Simulation summary

interstitial hydrogen near the interface between amorphous SiO2 and amorphous InGaZnO4 in model 2, 4.0 Å from interface 2 in a-SiO2, bonded to 1 O for q = +1 and to 1 Si for q = -1
functional: HSE06 hybrid DFT
remark: one site in one model; a metastable level; this method missed its lab check
transition level above valence band of amorphous InGaZnO4 (0/-1): 2.53 eV
transition level below conduction band of amorphous InGaZnO4 (0/-1): 0.09 eV
transition level above valence band of amorphous SiO2 (0/-1): 3.48 eV
transition level below conduction band of amorphous SiO2 (0/-1): 3.99 eV